Relaxed structures from a DFT study of SiH(NMe2)3 adsorbed on bare Ta(110)

They can include metastable forms and reference structures, such as a clean host or a free molecule. Learned potentials proposed many of the starting structures, and made any amorphous part.

A slab (C6H19N3SiTa64), relaxed in r2SCAN+rVV10 with the first 32 atoms held:
93
Lattice="11.4097 0 0 -3.8032 10.7572 0 0 0 28" pbc="T T F"
Ta 0.951 1.345 5
Ta 3.803 1.345 5
Ta 6.656 1.345 5
Ta 9.508 1.345 5
Ta 0 4.034 5
Ta 2.852 4.034 5
Ta 5.705 4.034 5
Ta 8.557 4.034 5
Ta -0.951 6.723 5
Ta 1.902 6.723 5
Ta 4.754 6.723 5
Ta 7.606 6.723 5
Ta -1.902 9.412 5
Ta 0.951 9.412 5
Ta 3.803 9.412 5
Ta 6.656 9.412 5
Ta 0 0 7.329
Ta 2.852 0 7.329
Ta 5.705 0 7.329
Ta 8.557 0 7.329
Ta -0.951 2.689 7.329
Ta 1.902 2.689 7.329
Ta 4.754 2.689 7.329
Ta 7.606 2.689 7.329
Ta -1.902 5.379 7.329
Ta 0.951 5.379 7.329
Ta 3.803 5.379 7.329
Ta 6.656 5.379 7.329
Ta -2.852 8.068 7.329
Ta 0 8.068 7.329
Ta 2.852 8.068 7.329
Ta 5.705 8.068 7.329
Ta 3.801 1.341 9.639
Ta 6.665 1.338 9.647
Ta -0.007 4.034 9.642
Ta 2.85 4.036 9.61
Ta 5.707 4.037 9.637
Ta 8.557 4.036 9.648
Ta -0.959 6.729 9.645
Ta 1.898 6.729 9.64
Ta 0.951 9.412 9.648
Ta 0.939 1.333 9.675
Ta 9.52 1.348 9.659
Ta 4.761 6.739 9.675
Ta 7.6 6.725 9.653
Ta -1.905 9.418 9.656
Ta 3.805 9.402 9.658
Ta 6.655 9.412 9.662
Ta 1.932 2.731 11.821
Ta 3.777 5.339 11.823
Ta 5.657 0.016 11.89
Ta 8.529 0.022 11.855
Ta 4.764 2.682 11.879
Ta 7.577 2.73 11.889
Ta 10.435 2.732 11.916
Ta -1.885 5.349 11.887
Ta 0.942 5.384 11.886
Ta 6.674 5.371 11.875
Ta -2.845 8.062 11.877
Ta 0.033 8.062 11.887
Ta 2.808 8.074 11.907
Ta -0.931 10.738 11.882
Ta 5.739 8.139 12.12
Ta 7.548 10.699 12.108
N 0.07 0.459 14.211
N 5.308 7.885 14.235
H -0.194 2.564 14.372
H 3.237 7.441 14.417
Si 6.593 9.466 14.389
H -1.825 10.318 14.435
H 9.715 1.586 14.513
H 6.779 6.378 14.486
H 3.657 9.181 14.51
H 1.967 1.342 14.554
H 5.094 5.81 14.605
H -2.429 7.761 14.563
C 1.411 0.424 14.802
C 10.778 1.618 14.76
C 5.779 6.637 14.846
C 3.982 8.176 14.784
H 5.503 10.259 15.034
C -2.697 7.971 15.605
N 7.547 8.81 15.693
H 1.356 0.342 15.896
H -0.532 1.663 15.853
H 5.832 6.734 15.938
H 3.983 8.098 15.88
H 8.556 7 16.101
H -1.818 8.441 16.074
C 7.182 9.088 17.066
H 6.297 9.724 17.113
H 6.966 8.161 17.62
H 7.997 9.598 17.604

A slab (C6H19N3SiTa64), relaxed in r2SCAN+rVV10 with the first 32 atoms held:
93
Lattice="11.4097 0 0 -3.8032 10.7572 0 0 0 28" pbc="T T F"
Ta 0.951 1.345 5
Ta 3.803 1.345 5
Ta 6.656 1.345 5
Ta 9.508 1.345 5
Ta 0 4.034 5
Ta 2.852 4.034 5
Ta 5.705 4.034 5
Ta 8.557 4.034 5
Ta -0.951 6.723 5
Ta 1.902 6.723 5
Ta 4.754 6.723 5
Ta 7.606 6.723 5
Ta -1.902 9.412 5
Ta 0.951 9.412 5
Ta 3.803 9.412 5
Ta 6.656 9.412 5
Ta 0 0 7.329
Ta 2.852 0 7.329
Ta 5.705 0 7.329
Ta 8.557 0 7.329
Ta -0.951 2.689 7.329
Ta 1.902 2.689 7.329
Ta 4.754 2.689 7.329
Ta 7.606 2.689 7.329
Ta -1.902 5.379 7.329
Ta 0.951 5.379 7.329
Ta 3.803 5.379 7.329
Ta 6.656 5.379 7.329
Ta -2.852 8.068 7.329
Ta 0 8.068 7.329
Ta 2.852 8.068 7.329
Ta 5.705 8.068 7.329
Ta 0.948 1.346 9.632
Ta 3.796 1.346 9.625
Ta 9.503 1.349 9.649
Ta 6.649 1.356 9.65
Ta -0.012 4.035 9.642
Ta -0.945 6.726 9.641
Ta 1.912 6.72 9.642
Ta -1.9 9.415 9.635
Ta 0.96 9.41 9.647
Ta 3.816 9.403 9.644
Ta 6.656 9.402 9.637
Ta 2.862 4.049 9.683
Ta 8.547 4.04 9.658
Ta 5.708 4.057 9.674
Ta 4.761 6.71 9.673
Ta 7.597 6.718 9.669
Ta 4.72 2.727 11.805
Ta 2.861 0.012 11.88
Ta 5.706 0.013 11.889
Ta 8.548 0.004 11.878
Ta -0.939 2.684 11.901
Ta 1.867 2.698 11.852
Ta 7.647 2.653 11.886
Ta -1.885 5.39 11.861
Ta 0.948 5.39 11.851
Ta 5.724 8.028 11.878
Ta -2.841 8.075 11.858
Ta -0.019 8.091 11.894
Ta 2.832 8.079 11.859
Ta -3.797 10.755 11.864
Ta 3.815 5.414 12.216
Ta 6.668 5.386 12.176
H 6.431 8.174 14.269
H 7.893 3.287 14.429
H 6.132 3.043 14.49
N 6.785 5.088 14.533
H 4.067 3.065 14.586
H 2.383 3.582 14.646
N 3.753 5.19 14.562
H 8.874 5.307 14.759
H 1.726 5.778 14.759
H 5.021 9.097 14.825
C 6.953 3.644 14.879
H 7.982 6.828 14.895
H 2.88 7.12 14.867
C 3.389 3.81 15.006
C 2.702 6.082 15.147
C 7.964 5.773 15.151
C 5.855 8.465 15.159
Si 5.303 5.695 15.353
H 6.527 9.076 15.775
N 5.413 7.3 15.89
H 7.025 3.504 15.964
H 3.408 3.739 16.101
H 7.946 5.655 16.243
H 2.688 5.989 16.243
H 5.25 4.923 16.625
H 3.911 8.265 17.034
C 4.819 7.663 17.17
H 4.561 6.776 17.747
H 5.531 8.256 17.754

A slab (C6H19N3SiTa64), relaxed in r2SCAN+rVV10 with the first 32 atoms held:
93
Lattice="11.4097 0 0 -3.8032 10.7572 0 0 0 28" pbc="T T F"
Ta 0.951 1.345 5
Ta 3.803 1.345 5
Ta 6.656 1.345 5
Ta 9.508 1.345 5
Ta 0 4.034 5
Ta 2.852 4.034 5
Ta 5.705 4.034 5
Ta 8.557 4.034 5
Ta -0.951 6.723 5
Ta 1.902 6.723 5
Ta 4.754 6.723 5
Ta 7.606 6.723 5
Ta -1.902 9.412 5
Ta 0.951 9.412 5
Ta 3.803 9.412 5
Ta 6.656 9.412 5
Ta 0 0 7.329
Ta 2.852 0 7.329
Ta 5.705 0 7.329
Ta 8.557 0 7.329
Ta -0.951 2.689 7.329
Ta 1.902 2.689 7.329
Ta 4.754 2.689 7.329
Ta 7.606 2.689 7.329
Ta -1.902 5.379 7.329
Ta 0.951 5.379 7.329
Ta 3.803 5.379 7.329
Ta 6.656 5.379 7.329
Ta -2.852 8.068 7.329
Ta 0 8.068 7.329
Ta 2.852 8.068 7.329
Ta 5.705 8.068 7.329
Ta 0.931 1.344 9.627
Ta 6.653 1.344 9.635
Ta 9.503 1.342 9.633
Ta 8.553 4.026 9.64
Ta -0.948 6.731 9.645
Ta 4.758 6.732 9.641
Ta 7.613 6.719 9.64
Ta 0.949 9.41 9.645
Ta 3.802 9.404 9.634
Ta 6.646 9.409 9.637
Ta 3.799 1.356 9.657
Ta 5.709 4.036 9.665
Ta 0.007 4.05 9.67
Ta 2.861 4.052 9.656
Ta 1.912 6.711 9.682
Ta -1.904 9.412 9.653
Ta 1.856 2.75 11.807
Ta -1.901 5.398 11.846
Ta 11.364 0.001 11.889
Ta 2.785 0.059 11.882
Ta 4.801 2.624 11.889
Ta 7.607 2.644 11.893
Ta -0.961 2.717 11.871
Ta 6.75 5.356 11.892
Ta 2.857 7.997 11.943
Ta -0.037 8.13 11.892
Ta 5.703 8.055 11.892
Ta 8.514 8.084 11.887
Ta 1.883 10.744 11.897
Ta 4.761 10.74 11.871
Ta 3.901 5.377 12.056
Ta 0.926 5.389 12.196
H 1.467 9.034 12.918
Si 2.689 6.46 14.222
H 3.154 3.252 14.395
N 4.031 5.193 14.363
N 1.026 5.625 14.453
H 6.129 5.217 14.621
H 0.238 7.612 14.6
H 4.888 3.31 14.706
H 5.362 6.824 14.702
H 3.061 9.316 14.706
H 1.315 3.53 14.751
H -0.941 6.309 14.842
C 3.934 3.824 14.894
C 5.249 5.777 14.973
C 0.088 6.62 15.037
H -0.259 4.143 15.2
C 0.809 4.373 15.213
N 2.881 7.442 15.629
C 2.916 8.887 15.697
H 3.756 3.812 15.978
H 5.209 5.694 16.066
H 0.25 6.701 16.118
H 1.988 9.3 16.121
H 1.138 4.478 16.255
H 3.752 9.218 16.327
H 2.864 5.746 16.879
C 2.865 6.836 16.945
H 1.983 7.137 17.529
H 3.752 7.134 17.521

A slab (C6H19N3SiTa64), relaxed in r2SCAN+rVV10 with the first 32 atoms held:
93
Lattice="11.4097 0 0 -3.8032 10.7572 0 0 0 28" pbc="T T F"
Ta 0.951 1.345 5
Ta 3.803 1.345 5
Ta 6.656 1.345 5
Ta 9.508 1.345 5
Ta 0 4.034 5
Ta 2.852 4.034 5
Ta 5.705 4.034 5
Ta 8.557 4.034 5
Ta -0.951 6.723 5
Ta 1.902 6.723 5
Ta 4.754 6.723 5
Ta 7.606 6.723 5
Ta -1.902 9.412 5
Ta 0.951 9.412 5
Ta 3.803 9.412 5
Ta 6.656 9.412 5
Ta 0 0 7.329
Ta 2.852 0 7.329
Ta 5.705 0 7.329
Ta 8.557 0 7.329
Ta -0.951 2.689 7.329
Ta 1.902 2.689 7.329
Ta 4.754 2.689 7.329
Ta 7.606 2.689 7.329
Ta -1.902 5.379 7.329
Ta 0.951 5.379 7.329
Ta 3.803 5.379 7.329
Ta 6.656 5.379 7.329
Ta -2.852 8.068 7.329
Ta 0 8.068 7.329
Ta 2.852 8.068 7.329
Ta 5.705 8.068 7.329
Ta 3.792 1.349 9.65
Ta 6.652 1.348 9.645
Ta 9.504 1.346 9.649
Ta 0 4.026 9.634
Ta 5.697 4.045 9.647
Ta 1.908 6.726 9.636
Ta 7.603 6.723 9.629
Ta -1.903 9.416 9.63
Ta 3.8 9.417 9.647
Ta 6.656 9.411 9.635
Ta 0.957 1.354 9.652
Ta 2.854 4.032 9.69
Ta 8.555 4.038 9.654
Ta -0.944 6.719 9.655
Ta 4.747 6.716 9.65
Ta 0.945 9.414 9.652
Ta 0.931 5.391 11.8
Ta 0.017 0.019 11.853
Ta 2.846 0.001 11.865
Ta 5.739 0.01 11.903
Ta 4.692 2.748 11.945
Ta 7.613 2.65 11.904
Ta 10.439 2.701 11.868
Ta 6.646 5.385 11.864
Ta 9.476 5.397 11.899
Ta 5.69 8.044 11.856
Ta -0.031 8.096 11.897
Ta 2.832 8.093 11.866
Ta 8.556 8.063 11.884
Ta 4.799 10.724 11.897
Ta 1.88 2.674 12.178
Ta 3.796 5.417 12.177
H 6.099 1.729 12.893
Si 3.65 3.494 14.274
N 1.95 2.749 14.476
N 3.624 5.359 14.452
H 1.58 5.954 14.565
H 2.932 0.867 14.716
H 0.549 4.348 14.657
H 1.158 0.822 14.817
H 6.292 2.377 14.818
H 5.733 5.243 14.772
H 5.029 6.861 14.925
H -0.095 2.745 14.961
H 2.742 7.187 15.012
C 2.051 1.395 15.084
C 0.779 3.39 15.111
C 4.868 5.8 15.136
C 2.523 6.115 15.08
N 4.48 2.957 15.698
C 5.851 2.51 15.803
H 2.416 5.848 16.14
H 2.12 1.469 16.174
H 0.929 3.515 16.19
H 4.783 5.651 16.218
H 5.912 1.551 16.335
H 6.465 3.238 16.355
H 2.895 3.594 16.935
C 3.905 3.188 17.008
H 3.852 2.257 17.59
H 4.508 3.898 17.593

A slab (C6H19N3SiTa64), relaxed in rev-vdW-DF2 with the first 32 atoms held:
93
Lattice="11.4314 0 0 -3.8105 10.7776 0 0 0 28.0532" pbc="T T F"
Ta 0.953 1.348 5.01
Ta 3.81 1.348 5.01
Ta 6.669 1.348 5.01
Ta 9.526 1.348 5.01
Ta 0 4.042 5.01
Ta 2.857 4.042 5.01
Ta 5.716 4.042 5.01
Ta 8.573 4.042 5.01
Ta -0.953 6.736 5.01
Ta 1.906 6.736 5.01
Ta 4.763 6.736 5.01
Ta 7.621 6.736 5.01
Ta -1.906 9.43 5.01
Ta 0.953 9.43 5.01
Ta 3.81 9.43 5.01
Ta 6.669 9.43 5.01
Ta 0 0 7.343
Ta 2.857 0 7.343
Ta 5.716 0 7.343
Ta 8.573 0 7.343
Ta -0.953 2.694 7.343
Ta 1.906 2.694 7.343
Ta 4.763 2.694 7.343
Ta 7.621 2.694 7.343
Ta -1.906 5.389 7.343
Ta 0.953 5.389 7.343
Ta 3.81 5.389 7.343
Ta 6.669 5.389 7.343
Ta -2.857 8.083 7.343
Ta 0 8.083 7.343
Ta 2.857 8.083 7.343
Ta 5.716 8.083 7.343
Ta 2.845 4.034 9.649
Ta 5.697 4.05 9.64
Ta 1.91 6.728 9.649
Ta 0.946 1.337 9.718
Ta 3.806 1.343 9.655
Ta 6.671 1.349 9.663
Ta 9.521 1.354 9.677
Ta -0.004 4.043 9.655
Ta 8.56 4.058 9.678
Ta -0.951 6.74 9.653
Ta 4.763 6.74 9.655
Ta 7.607 6.745 9.656
Ta -1.889 9.434 9.665
Ta 0.971 9.424 9.655
Ta 3.83 9.428 9.662
Ta 6.681 9.436 9.718
Ta 5.729 0.015 11.891
Ta 8.578 0.042 11.92
Ta 4.728 2.713 11.883
Ta 7.544 2.736 11.908
Ta 10.362 2.787 11.895
Ta -1.905 5.428 11.91
Ta 0.947 5.365 11.891
Ta 3.79 5.399 11.879
Ta 6.651 5.408 11.879
Ta -2.845 8.081 11.917
Ta 0.045 8.052 11.897
Ta 2.847 8.096 11.869
Ta -0.824 10.711 11.901
Ta 1.916 2.687 12.02
Ta 5.677 8.039 12.107
Ta 0.074 0.051 12.154
H 9.974 1.032 12.929
N 1.135 1.438 13.704
H 2.854 0.13 14.119
H -0.56 2.753 14.141
Si 7.363 9.016 14.061
N 5.644 8.438 14.423
H 4.747 10.377 14.508
C 2.166 0.859 14.606
C 0.23 2.155 14.642
H -1.426 8.25 14.673
H 3.617 9.01 14.743
H 6.355 6.483 14.884
H 2.805 1.649 15.041
H 4.588 6.696 15.021
C 4.637 9.375 14.959
C 5.563 7.176 15.202
H -0.284 1.434 15.307
H 0.799 2.88 15.254
H 1.674 0.288 15.413
N 8.2 8.837 15.588
C -1.866 8.354 15.679
H 4.741 9.487 16.055
H -1.827 7.356 16.158
H 5.672 7.377 16.282
H -1.232 9.042 16.27
H 6.644 9.606 16.792
C 7.635 9.146 16.888
H -3.149 9.861 17.433
H 7.541 8.243 17.523

A slab (C6H19N3SiTa64), relaxed in vdW-DF2 with the first 32 atoms held:
93
Lattice="11.7143 0 0 -3.9048 11.0444 0 0 0 28.7476" pbc="T T F"
Ta 0.976 1.381 5.134
Ta 3.905 1.381 5.134
Ta 6.834 1.381 5.134
Ta 9.762 1.381 5.134
Ta 0 4.142 5.134
Ta 2.928 4.142 5.134
Ta 5.857 4.142 5.134
Ta 8.786 4.142 5.134
Ta -0.976 6.902 5.134
Ta 1.953 6.902 5.134
Ta 4.881 6.902 5.134
Ta 7.809 6.902 5.134
Ta -1.953 9.663 5.134
Ta 0.976 9.663 5.134
Ta 3.905 9.663 5.134
Ta 6.834 9.663 5.134
Ta 0 0 7.525
Ta 2.928 0 7.525
Ta 5.857 0 7.525
Ta 8.786 0 7.525
Ta -0.976 2.761 7.525
Ta 1.953 2.761 7.525
Ta 4.881 2.761 7.525
Ta 7.809 2.761 7.525
Ta -1.953 5.523 7.525
Ta 0.976 5.523 7.525
Ta 3.905 5.523 7.525
Ta 6.834 5.523 7.525
Ta -2.928 8.283 7.525
Ta 0 8.283 7.525
Ta 2.928 8.283 7.525
Ta 5.857 8.283 7.525
Ta 3.9 1.382 9.886
Ta 6.84 1.379 9.897
Ta 9.767 1.382 9.907
Ta -0.007 4.144 9.895
Ta 2.918 4.136 9.888
Ta 5.838 4.146 9.877
Ta 8.768 4.151 9.911
Ta -0.982 6.907 9.89
Ta 1.951 6.893 9.884
Ta 4.877 6.896 9.895
Ta 7.79 6.914 9.898
Ta -1.95 9.675 9.901
Ta 0.989 9.661 9.909
Ta 3.932 9.654 9.901
Ta 0.979 1.381 9.951
Ta 6.854 9.666 9.974
Ta 10.611 2.851 12.146
Ta -0.866 10.958 12.136
Ta 5.894 0.021 12.189
Ta 8.8 0.028 12.152
Ta 4.85 2.771 12.169
Ta 7.745 2.763 12.202
Ta 0.978 5.503 12.182
Ta 3.882 5.519 12.175
Ta 6.814 5.528 12.158
Ta -1.965 5.576 12.184
Ta 0.016 8.233 12.188
Ta 2.921 8.276 12.157
Ta 1.935 2.771 12.328
Ta 8.77 8.316 12.255
Ta 5.802 8.204 12.418
Ta 0.086 0.079 12.545
N 1.114 1.601 14.109
H 7.2 10.668 14.393
H 2.913 0.444 14.517
H -0.709 2.731 14.504
Si 7.668 9.129 14.522
N 5.909 8.537 14.809
C 2.163 1.046 15.041
C 0.155 2.305 15.03
H 4.956 10.454 14.973
H 6.617 6.554 15.22
H -1.561 7.981 15.313
H 3.894 9.07 15.277
C 4.903 9.463 15.427
H 2.704 1.861 15.539
H 4.881 6.788 15.475
H 0.651 3.132 15.551
C 5.864 7.249 15.589
H 1.701 0.403 15.796
H -0.247 1.604 15.773
N 8.492 9.054 16.065
C -1.925 8.388 16.257
H 5.079 9.565 16.504
H -1.173 9.092 16.642
H 6.052 7.441 16.652
H -2.011 7.56 16.975
H 7.085 10.239 17.122
C 7.962 9.62 17.314
H -2.998 10.254 17.801
H 7.68 8.836 18.032

A slab (C6H19N3SiTa64), relaxed in rev-vdW-DF2 with the first 32 atoms held:
93
Lattice="11.4314 0 0 -3.8105 10.7776 0 0 0 28.0532" pbc="T T F"
Ta 0.953 1.348 5.01
Ta 3.81 1.348 5.01
Ta 6.669 1.348 5.01
Ta 9.526 1.348 5.01
Ta 0 4.042 5.01
Ta 2.857 4.042 5.01
Ta 5.716 4.042 5.01
Ta 8.573 4.042 5.01
Ta -0.953 6.736 5.01
Ta 1.906 6.736 5.01
Ta 4.763 6.736 5.01
Ta 7.621 6.736 5.01
Ta -1.906 9.43 5.01
Ta 0.953 9.43 5.01
Ta 3.81 9.43 5.01
Ta 6.669 9.43 5.01
Ta 0 0 7.343
Ta 2.857 0 7.343
Ta 5.716 0 7.343
Ta 8.573 0 7.343
Ta -0.953 2.694 7.343
Ta 1.906 2.694 7.343
Ta 4.763 2.694 7.343
Ta 7.621 2.694 7.343
Ta -1.906 5.389 7.343
Ta 0.953 5.389 7.343
Ta 3.81 5.389 7.343
Ta 6.669 5.389 7.343
Ta -2.857 8.083 7.343
Ta 0 8.083 7.343
Ta 2.857 8.083 7.343
Ta 5.716 8.083 7.343
Ta 7.617 6.734 9.649
Ta -1.905 9.434 9.649
Ta 0.958 1.357 9.668
Ta 3.798 1.355 9.669
Ta 6.662 1.352 9.668
Ta 9.521 1.35 9.668
Ta 0.005 4.034 9.658
Ta 2.861 4.039 9.704
Ta 5.704 4.05 9.669
Ta 8.57 4.045 9.669
Ta -0.945 6.731 9.672
Ta 1.914 6.733 9.658
Ta 4.755 6.726 9.67
Ta 0.949 9.432 9.67
Ta 3.806 9.434 9.668
Ta 6.67 9.429 9.653
Ta 0.926 5.407 11.835
Ta 0.02 0.015 11.872
Ta 2.856 0.008 11.884
Ta 5.749 0.006 11.925
Ta 7.626 2.664 11.925
Ta 10.454 2.7 11.885
Ta 6.659 5.388 11.885
Ta 9.491 5.399 11.912
Ta -2.855 8.082 11.9
Ta -0.02 8.112 11.912
Ta 2.846 8.101 11.884
Ta 5.708 8.058 11.873
Ta 4.806 10.747 11.915
Ta 4.698 2.736 11.978
Ta 1.869 2.695 12.18
Ta 3.799 5.413 12.182
H 6.123 1.739 12.928
Si 3.643 3.471 14.306
N 1.882 2.804 14.477
N 3.707 5.343 14.494
H 0.56 4.481 14.635
H 1.684 6.032 14.631
H 2.793 0.879 14.745
H 5.823 5.123 14.768
H 1.014 0.911 14.884
H 5.792 1.569 14.887
H 5.205 6.8 14.861
H -0.158 2.917 15.025
H 2.921 7.247 14.97
C 1.939 1.461 15.121
C 0.76 3.522 15.123
C 4.994 5.751 15.127
C 2.656 6.184 15.111
N 4.427 2.911 15.763
C 5.449 1.891 15.877
H 2.035 1.56 16.217
H 0.957 3.683 16.2
H 4.933 5.66 16.225
H 2.572 5.991 16.197
H 5.068 0.998 16.415
H 6.326 2.269 16.438
H 3.142 4.076 16.981
C 3.946 3.333 17.067
H 3.551 2.476 17.651
H 4.76 3.783 17.669

A slab (C6H19N3SiTa64), relaxed in vdW-DF2 with the first 32 atoms held:
93
Lattice="11.7143 0 0 -3.9048 11.0444 0 0 0 28.7476" pbc="T T F"
Ta 0.976 1.381 5.134
Ta 3.905 1.381 5.134
Ta 6.834 1.381 5.134
Ta 9.762 1.381 5.134
Ta 0 4.142 5.134
Ta 2.928 4.142 5.134
Ta 5.857 4.142 5.134
Ta 8.786 4.142 5.134
Ta -0.976 6.902 5.134
Ta 1.953 6.902 5.134
Ta 4.881 6.902 5.134
Ta 7.809 6.902 5.134
Ta -1.953 9.663 5.134
Ta 0.976 9.663 5.134
Ta 3.905 9.663 5.134
Ta 6.834 9.663 5.134
Ta 0 0 7.525
Ta 2.928 0 7.525
Ta 5.857 0 7.525
Ta 8.786 0 7.525
Ta -0.976 2.761 7.525
Ta 1.953 2.761 7.525
Ta 4.881 2.761 7.525
Ta 7.809 2.761 7.525
Ta -1.953 5.523 7.525
Ta 0.976 5.523 7.525
Ta 3.905 5.523 7.525
Ta 6.834 5.523 7.525
Ta -2.928 8.283 7.525
Ta 0 8.283 7.525
Ta 2.928 8.283 7.525
Ta 5.857 8.283 7.525
Ta 0.984 1.389 9.906
Ta 3.891 1.393 9.907
Ta 6.825 1.386 9.904
Ta 9.756 1.385 9.905
Ta 0.007 4.13 9.891
Ta 8.782 4.145 9.91
Ta 5.841 4.15 9.907
Ta -0.966 6.896 9.912
Ta 1.966 6.901 9.891
Ta 4.876 6.892 9.906
Ta 7.809 6.903 9.884
Ta -1.953 9.665 9.884
Ta 0.972 9.666 9.911
Ta 3.899 9.668 9.905
Ta 6.835 9.663 9.892
Ta 2.935 4.138 9.959
Ta 0.965 5.531 12.106
Ta 0.024 0.02 12.162
Ta 2.924 0.005 12.158
Ta 5.892 0.015 12.21
Ta 7.806 2.723 12.21
Ta 10.713 2.763 12.169
Ta 6.829 5.525 12.158
Ta 9.737 5.532 12.201
Ta -2.922 8.279 12.189
Ta -0.017 8.304 12.201
Ta 2.919 8.305 12.17
Ta 5.847 8.254 12.162
Ta 4.926 11.013 12.2
Ta 4.795 2.82 12.3
Ta 1.909 2.738 12.503
Ta 3.915 5.571 12.504
H 6.253 1.791 13.214
Si 3.79 3.53 14.721
N 2 2.869 14.89
N 3.837 5.438 14.891
H 0.686 4.563 15.056
H 1.812 6.141 15.071
H 2.855 0.909 15.181
H 5.969 5.256 15.17
H 1.09 0.985 15.312
H 6.131 1.851 15.294
H 5.332 6.903 15.307
C 2.021 1.505 15.549
H -0.042 3.022 15.467
C 0.873 3.615 15.548
C 5.139 5.855 15.543
H 3.043 7.323 15.475
C 2.773 6.266 15.557
N 4.575 2.967 16.192
C 5.767 2.114 16.283
H 2.111 1.605 16.635
H 1.079 3.787 16.612
H 5.08 5.735 16.629
H 2.683 6.014 16.621
H 5.544 1.183 16.825
H 6.577 2.627 16.822
C 4.075 3.326 17.529
H 3.189 3.958 17.466
H 3.808 2.429 18.108
H 4.837 3.871 18.105
